Crystal	Space group	System	lab value	Method	E_form [eV/atom]
LaSbTe	I4/mmm, #139	-	-	DFT (PBE)	-1.26
CaFeSiO4	Imma, #74	-	-	r2SCAN+U	-2.69
YCr4Ti3O12	R-3, #148	-	-	r2SCAN+U	-2.85
Ba(OH)Cl·2H2O	P4/nmm, #129	-	BaCl2Ba(OH)2(H2O)4 (phase not stated): formation enthalpy = -3037.6 kJ/mol (298 K)	DFT (PBE)	-1.49
MnCu2Be	Fm-3m, #225	-	-	DFT (r2SCAN)	0.00
Na2MnTeO6	P-31c, #163	-	-	DFT (r2SCAN)	-1.76
LiCr15O16	Pmmm, #47	-	-	r2SCAN+U	-1.89
URu3B2	P6/mmm, #191	-	-	DFT (PBE)	-0.45
TiNi3	R-3m, #166	-	TiNi3 (hexagonal, P63/mmc): formation enthalpy = -33.5 kcal/mol (298 K)	DFT (PBE)	-0.49
LiRh2As	Fm-3m, #225	-	-	DFT (r2SCAN)	-0.57
LuFe4Si2	Cmmm, #65	-	-	DFT (r2SCAN)	-0.29
vanadium(III) oxide hydroxide	Pc, #7	-	-	r2SCAN+U+rVV10	-2.01
Sr3H5	P6_3/mcm, #193	spin polarization neglected	-	DFT (r2SCAN)	-0.54
K2ZnFeO4	I-4, #82	-	-	DFT (r2SCAN)	-1.64
MgBe2O3	Cmc2_1, #36	-	-	hybrid DFT (HSE06)	-2.79
TiMn3Fe3P4	P-6m2, #187	-	-	DFT (r2SCAN)	-0.60
BeMnPN3	Cc, #9	-	-	r2SCAN+rVV10	-0.94
TaTeSe	R3m	-	-	optB86b-vdW	-0.56
BiHf2TaO8	P1, #1	-	-	DFT (r2SCAN)	-3.02
K2PH2	Cm	-	-	DFT (r2SCAN)	-0.37
ScHS	P-6m2, #187	-	-	DFT (r2SCAN)	-1.57
Ti5Sn2S12	C2/m	-	-	r2SCAN+rVV10	-1.24
UCoGe	Pnma, #62	-	-	DFT (r2SCAN)	-0.40
Na2PbCl4	I4/mmm, #139	-	-	DFT (r2SCAN)	-1.75